First-principles data

LDA on r2SCAN+rVV10 geometries run on Pca2_1 HfO2 (010) slab in vacuum (6 cation layers), polar along c, each face carrying 1 NH3 per 26 Å² surface cell (remark: not checked against measurements; the bare film is only metastable) finished: adsorption energy per NH3 relative to the bare film (negative if favorable) = -1.965 eV
one-shot HSE06 on r2SCAN+rVV10 orbitals and geometries run on Pca2_1 ZrO2 (100) slab in vacuum (6 cation layers), polar along c, each face carrying 1 HF per 26 Å² surface cell (remark: not checked against measurements; the bare film is only metastable) finished: adsorption energy per HF relative to the bare film (negative if favorable) = -2.115 eV